Simulation summary

[r2SCAN+rVV10] potassium cadmium zinc chloride K2CdZnCl6 (space group R-3, rhombohedral): mean Bader basin volume V_Bader of K = 21.5 Å³, mean Bader basin volume V_Bader of Cd = 15.4 Å³, mean Bader basin volume V_Bader of Zn = 10.2 Å³, mean Bader basin volume V_Bader of Cl = 29.6 Å³
[r²SCAN] Ag1 O24 P6 Ti4 (space group P-1, triclinic): electron DOS effective mass = 2.5 m0, 300 K effective density of conduction-band states N_C = 9.6e+19 cm^-3, ΔE to next CB (same spin) = 2.80 eV, energy separation to the opposite-spin conduction band minimum = 2.87 eV, effective mass of a hole (m*_h) = 3.8 m0, density of states effective mass of holes = 3.6 m0
[r2SCAN shifted to the HSE06 gap+SOC] francium niobium fluoride FrNbF6 (space group P4_2/mcm, tetragonal): refractive index n (λ → ∞) = 1.48, optical permittivity ε_opt = 2.19, n(589 nm) = 1.49, long-wavelength birefringence = 0.000, refractive-index anisotropy at 589 nm = 0.000, Abbe's number = 57
[r²SCAN] Ba-Ag compound Ba2Ag (space group C2/m, monoclinic): elastic constant C44 = 8.4 GPa, elastic constant C55 = 6.9 GPa, elastic constant C66 = 7.3 GPa, elastic constant C15 = -0.5 GPa, elastic constant C25 = 0.5 GPa, elastic constant C35 = 2.4 GPa
[r2SCAN+U] aluminum chromium oxide Al19CrO30 (space group P1, triclinic): E_hull = 5 meV per atom, density ρ = 4.05 g/cm³
[r²SCAN] Ba-Sr compound Ba5Sr7 (space group Pmm2, orthorhombic): density ρ = 2.92 g/cm³
[HSE06] manganese niobium oxide MnNb3O6 (space group C2/m, monoclinic): calculated electronic band gap = 0.4 eV
[r²SCAN] copper indium fluoride Cu2InF6 (space group Pnnm, orthorhombic): local magnetic moment on Cu = 0.43 μ_B
[r2SCAN+rVV10] Ba6RhN (space group C2/m): elastic constant C46 = -3.0 GPa
[r²SCAN] Al2 Cu2 Mg1 Pd2 Zr1 (space group P-4m2, tetragonal): 400–700 nm absorption cross section per volume of a sphere in water in the small-particle limit = 18 μm²/μm³, 700–1350 nm absorption cross section per volume of a sphere in water in the small-particle limit = 6.6 μm²/μm³
[r²SCAN] Hf-Ti-Ta compound HfTi2Ta (space group P4/mmm, tetragonal): cell volume per atom = 19 Å³/atom
[r²SCAN] In-Bi compound In8Bi (space group I4/mmm, tetragonal): ε_1 at 633 nm = -37, imaginary permittivity ε″ at 633 nm = 18
[r²SCAN] zirconium iron boride ZrFe4B2 (space group P4_2/mnm, tetragonal): ω_p = 3.75 eV, Fermi-surface rms average of v_F = 3.33 ×10⁵ m/s, ρ_0λ product = 12.8 ×10⁻¹⁶ Ω m², ω_p,min = 3.61 eV, Drude plasma energy (maximum over directions) = 4.00 eV, product of bulk resistivity and mean free path (ρ_0λ) along the optimal axis = 12.5 ×10⁻¹⁶ Ω m²
[r²SCAN] MgIrO4 (space group P21/c): ω_p = 0.82 eV, Fermi-surface rms average of v_F = 1.83 ×10⁵ m/s, ρ_0λ product = 156 ×10⁻¹⁶ Ω m², ω_p,min = 0.25 eV, Drude plasma energy (maximum over directions) = 1.10 eV, product of bulk resistivity and mean free path (ρ_0λ) along the optimal axis = 90.1 ×10⁻¹⁶ Ω m²
[r²SCAN] ScZn17Al (space group R3m): cell volume per atom = 15 Å³/atom
[r2SCAN+rVV10] Y6ZnSe4 (space group Cmcm): V_zz at the Zn nucleus = -0.93 ×10²¹ V/m², EFG asymmetry parameter η at the Zn site = 0.71, abs(C_Q) for Zn = 2.74 MHz, Zn NQR frequency ν_NQR (highest line) = 0.760 MHz
[r2SCAN+rVV10] copper indium telluride CuIn2Te4 (space group C2/m, monoclinic): reflectivity for light of wavelength 450 nm = 41 %, reflectivity for light of wavelength 550 nm = 37 %, reflectivity for light of wavelength 633 nm = 34 %, reflectivity for light of wavelength 650 nm = 34 %
[HSE06] Na2Co(SO4)2·4H2O (space group P21/c): largest absolute integrated magnetization in any Co atomic sphere = 2.66 μ_B
[r²SCAN] Y-Sc-Mg compound YSc2Mg (space group P4/mmm, tetragonal): Y 4d electron count per atom (filled states) = 2.3, band center ε_4d − E_F of occupied Y states = -0.86 eV, Sc 3d electron count per atom (filled states) = 1.9, band center ε_3d − E_F of occupied Sc states = -0.80 eV
[r2SCAN+rVV10] Y5SnSe5 (space group C2/m): Y 4d electron count per atom (filled states) = 1.9, Sn 5s electron count per atom (filled states) = 1.3, band center ε_5s − E_F of occupied Sn states = -7.81 eV, Sn 5p electron count per atom (filled states) = 3.2, band center ε_5p − E_F of occupied Sn states = -1.97 eV, Se 4p electron count per atom (filled states) = 4.7
[r²SCAN] Sr-Pd-Sn compound SrPd2Sn2 (space group C2/m, monoclinic): Sr-4d N(E_F) per eV per Sr atom = 0.34, Pd-4d N(E_F) per eV per Pd atom = 0.19, Sn-5s N(E_F) per eV per Sn atom = 0.054, Sn-5p N(E_F) per eV per Sn atom = 0.43
[r²SCAN] MnPt2Zn6 (space group C2/m): total magnetic moment per atom = 0.5 μ_B/atom
[r²SCAN] scheelite calcium chromate: electron DOS effective mass = 2.6 m0, 300 K effective density of conduction-band states N_C = 1e+20 cm^-3, energy of the next conduction band above the lowest one = 0.17 eV, effective mass of a hole (m*_h) = 4.4 m0, density of states effective mass of holes = 9.5 m0, effective valence band density of states (300 K) = 7.3e+20 cm^-3
[r2SCAN+rVV10] sodium thallium calcium bromide NaTlCaBr6 (space group P-31c, trigonal): E_hull = 16 meV per atom, atomisation energy per atom = 3.03 eV atom⁻¹, density ρ = 4.39 g/cm³, formation energy with SOC = -1.396 eV atom⁻¹
[r²SCAN] lanthanum palladium arsenide La2Pd6As (space group C2/m, monoclinic): V_zz at the La nucleus = 1.76 ×10²¹ V/m², EFG asymmetry parameter η at the La site = 0.14, abs(C_Q) for La = 8.76 MHz, La NQR frequency ν_NQR (highest line) = 1.87 MHz, V_zz at the As nucleus = 2.58 ×10²¹ V/m², EFG asymmetry parameter η at the As site = 0.23
[r²SCAN] Ru-Pt compound RuPt4 (space group R-3m, rhombohedral), 99Ru Mössbauer effect: isomer shift (IS) at the Ru site relative to Ru metal = -0.20 mm/s, electric quadrupole interaction parameter eQV_zz for ruthenium = 0.13 mm/s, V_zz at the Ru nucleus = 1.73 ×10²¹ V/m², EFG asymmetry parameter η at the Ru site = 0.00
[r²SCAN] strontium magnesium uranium oxide SrMgUO5 (space group C2/c, monoclinic): V_zz at the Sr nucleus = 12.9 ×10²¹ V/m², EFG asymmetry parameter η at the Sr site = 0.29, abs(C_Q) for Sr = 95.2 MHz, Sr NQR frequency ν_NQR (highest line) = 15.8 MHz, V_zz at the Mg nucleus = 1.20 ×10²¹ V/m², EFG asymmetry parameter η at the Mg site = 0.29
[r2SCAN+rVV10] As3 Ca8 I4 P1 (space group R-3m, rhombohedral): NN Ca–P separation = 2.86 angstrom, NN Ca–As separation = 2.89 angstrom, NN Ca–I separation = 3.37 angstrom
[r²SCAN] Sc-Pd-Sn compound ScPd4Sn (space group C2/m, monoclinic): interband imaginary permittivity ε″ at 3 eV = 15, interband imaginary permittivity ε″ at 5 eV = 7.0
[r2SCAN+rVV10 shifted to the HSE06 gap] Sr2TbPaP4 (space group P2/m): refractive index n (λ → ∞) = 3.41, optical permittivity ε_opt = 11.7, n(589 nm) = 3.57, long-wavelength birefringence = 0.277, refractive-index anisotropy at 589 nm = 0.587, direct optical absorption onset E_onset at 1 μm⁻¹ = 0.89 eV
[r²SCAN] MoNi9Ge2 (space group P4/mmm): hyperbolic bandwidth = 0.00 eV, average imaginary part of the interband relative permittivity (800–2500 nm) = 56
[r²SCAN] YGeS3 (space group P21/c): E_hull = 65 meV per atom, atomisation energy per atom = 4.69 eV atom⁻¹, density ρ = 3.83 g/cm³